Simulation summary

Bi6TeO12 [#148] by r2SCAN meta-GGA -> formation energy -1.3 eV/atom
Sc4Sb3Se [#65] by r2SCAN meta-GGA -> formation energy -1.3 eV/atom
Ba3GaSb3 [#62] by r²SCAN+rVV10 -> formation energy -1.1 eV/atom
HfNbGe [#62] by r2SCAN meta-GGA -> formation energy -0.7 eV/atom
In3Te [#44] by r²SCAN+rVV10 -> formation energy -0.1 eV/atom
Ca3Au4Zn7 [C2/m] by r2SCAN meta-GGA -> formation energy -0.5 eV/atom
Ba2PtSb3 [Fmmm] by r²SCAN+rVV10 -> formation energy -0.9 eV/atom
Tl4OIF [#11] by r²SCAN+rVV10 -> formation energy -1.0 eV/atom
BaPu(PO4)2 [C2/m] by r²SCAN+U -> formation energy -3.1 eV/atom
Y3MnCo8 [#160] by r2SCAN meta-GGA -> formation energy -0.1 eV/atom
BaCaMg2Au4 [R-3m] by r2SCAN meta-GGA -> formation energy -0.7 eV/atom
Rb3TiCl4F2 [I4/mmm] by r²SCAN+U+rVV10 -> formation energy -2.6 eV/atom
CuSn2SeS3 [#166] by r2SCAN meta-GGA -> formation energy -0.4 eV/atom
C18H10O4 [P-1] by r²SCAN+rVV10 -> formation energy -0.2 eV/atom
Ca4NBr5 [C2/m] by r²SCAN+rVV10 -> formation energy -2.0 eV/atom
Zr2AsP [#194] by r2SCAN meta-GGA -> formation energy -1.5 eV/atom